1. wurtzite GaN (space group P63mc), Mn on Ga's site next to interstitial Be, charge +2, Cs symmetry, local vibrational mode: the 7th highest of 7, in a phonon gap: DFT-r2SCAN fraction of the mode's kinetic energy on a Ga atom 2.27 Å from the defect's Be atom (smaller fraction of 2 such atoms) 0.02
2. β-Ga2O3 (space group C2/m), Mg on Ga's site next to Zn on Ga's site, in its lowest form at each charge: DFT-r2SCAN (remark: the spin is unsure; the supercell may bias an open shell's anisotropy; not checked against measurements) biaxial strain coefficient of the formation energy, (001) plane, tensile strain positive, charge state q = 0 -175 meV/%, slope of defect formation energy vs. axial tensile strain, uniaxial stress in the [100] direction, q = 0 -80 meV/%
3. surface reaction Si2H6(a) → 2 SiH3(a) on Si-terminated TaSi2 (10-12) precovered with 9.2 Cl per square nanometre, 1.53 nm² surface supercell: harmonic transition-state theory on RPBE//rev-vdW-DF2 (remark: the layer has a lower arrangement that the search missed; the surface itself rearranges; counts from the reactant's rearranged layer; the top may be too high, as its layer is in a higher form than the reactant's; may include a further rebuilding of the surface; the layer is metastable; only an estimate, as no saddle converged) log10(reaction probability per collision from the gas) at 300 °C, site blocking by the layer ignored -40.4
4. amorphous In-Ga-Zn oxide (In:Ga:Zn = 2:1:2), O atom (bonded to 1 Ga and 2 Zn; 2.98 Å from the defect) at interstitial H (charge -1; as H on metal; nearest metals Ga at 1.7 Å, In at 1.8 Å, Zn at 3.0 Å, In at 3.0 Å and Zn at 3.1 Å): DFT-r2SCAN (remark: such values missed their lab check; a learned potential made the glass; usually not the lowest form at this charge; includes a lasting rearrangement of the glass) ¹⁷O NMR quadrupolar coupling parameter C_Q 2.63 MHz, asymmetry parameter η of the electric field gradient tensor 0.39
5. fluorinated wurtzite-phase ZnO(10-10) carrying 11.9 F/nm², surface O atom (bonded to 3 Zn; 2.7 Å below the adsorbate-free surface's top heavy atom) beside intact adsorbed SiMe3(NMe2), at a coverage of 0.75/nm²: r²SCAN on r²SCAN+rVV10 geometries (remark: the surface is metastable, as it has a lower form; a bond of the surface opens) O Bader charge (ground state) -1.24 e, Bader charge of O with the core hole (hole charge included) -0.77 e
6. a-Hf2Si2O5N2, reaction Hf-O + HCl → Hf-Cl + H-O of one molecule with one Hf-O bond, Hf bonded to 3 O and 2 N is attacked and O bonded to 1 Si and 2 Hf leaves, its remaining bonds at 110° and 112° to the one 2.24 Å bond chosen for a low TS: r²SCAN+rVV10 (remark: a learned potential made the glass) computed band gap at Γ of the host cell before the molecule is added 3.14 eV
7. a-Ni45Al30N25, quenched melt, initial moments set parallel: DFT-PBEsol (remark: its elements have begun to separate, so it may depend on the cell's size; a learned potential made the glass) mean on-site moment magnitude 0.00 μB, maximum atomic magnetic moment magnitude 0.45 μB
8. monoclinic HfO2 (space group No. 14), S–Mg complex (S_O–Mg_Hf), charge +1, spin 1/2, on the O site with 3 Hf at a mean 2.08 Å, about C1 symmetry, nucleus: Hf with 7 O at 2.02 to 2.25 Å and 1 S at 3.15 Å, 3.15 Å from the atom with the most spin: DD-PBE0 on HSE06 geometries (remark: this charge is never the stable one; the isotropic part lacks core polarization) isotropic hyperfine coupling constant of ¹⁷⁷Hf 12.6 MHz, ¹⁷⁷Hf dipolar HFC A_dip (A∥ = A_iso + 2A_dip) 1.32 MHz
9. α-cristobalite SiO2(101) with 4.9 single silanols per nm², band of the Si-O stretch of OH bonded to Si (one mode per cell) at the reacting site after the step O-H* + RuCp2 → O-Ru(C5H5)* + CpH, 1.6 nm² cell: DFT-PBEsol (remark: not checked against measurements; the product may have lower forms; rough, from few k-points) IR intensity per cell summed over both in-plane directions 230 km/mol
10. amorphous In-Ga mixed oxide with a molar In-to-Ga ratio of 1:5, Ga atom (bonded to 5 O at 1.86 to 2.10 Å), undefected host, quenched structure no. 5: LAK on r²SCAN geometries (remark: such values missed their lab check; a learned potential made the glass) C_Q(⁷¹Ga) -13.1 MHz
11. clean monoclinic ZrO2(-111), ordered monolayer of the thiol C11H24OS (R-SH → RS* + H*, R = 11-hydroxyundecyl, H* on a surface anion), coverage 4.51 molecules nm⁻², 2 per surface cell: BEEF-vdW on rev-vdW-DF2 geometries (remark: this kind of calculation missed its lab check; such changes were mostly too negative; protons moved, so the layer isn't quite the equation's product) work function shift relative to the uncoated surface, from the vacuum potential step in the absence of band bending 0.13 eV
12. the reaction Al(CH3CH(CH2)CH3)3* → Al(CH3CH(CH2)CH3)2* + CH3CH(CH2)CH3* on Al/Ru-terminated RuAl(110): harmonic transition-state theory on r²SCAN+rVV10//rev-vdW-DF2 (remark: the same calculation in rev-vdW-DF2 missed its lab check on barriers; the slab's lower magnetic state isn't used) log₁₀ of the forward rate constant kf (s⁻¹) at 200 °C 11.7, log₁₀ of the forward rate constant kf (s⁻¹) at 300 °C 12.1, log₁₀ of the forward rate constant kf (s⁻¹) at 400 °C 12.3, log10(k_rev/s⁻¹) at 300 °C, per site at unit coverages 7.5, log10 of the reactive sticking coefficient at 300 °C 0.0